HSE06 predicts that AcO6ScTe in P312, no. 149 (-2% strain applied along the [0001] axis) has a lowest optical phonon frequency at Γ (imaginary shown as negative) of 93.68 cm⁻¹. PBEsol gives Ag2GeHgTe4 in I-4, no. 82 ((001) biaxial strain, ε = -0.75%) a lowest optical phonon frequency at Γ (imaginary shown as negative) of 23.39 cm⁻¹. PBEsol predicts that MnNb in Pm-3m, no. 221 has a bulk elastic modulus of 241 GPa. optB88-vdW predicts that Ca2IrNi in R3m, no. 160 (remark: doubtful: it includes the strain energy of another functional's geometry) has a formation energy from the elements of -0.26 eV/atom. BLYP predicts that Ag3LaNi2 in P6/mmm, no. 191 has a calculated bandgap of 0.00 eV. r2SCAN predicts that Al2CTe in I-42d, no. 122 has a mh* (harmonic average over directions) of 0.412 m₀. PBEsol predicts that AgAuCuVTe4 in P222 has a bulk elastic modulus of 28 GPa. PET-OMat-S (machine-learned potential) predicts that FeNi2Te4 in C2/m, no. 12 (at 5 GPa) has an average volume per atom of 19.0 Å^3/atom.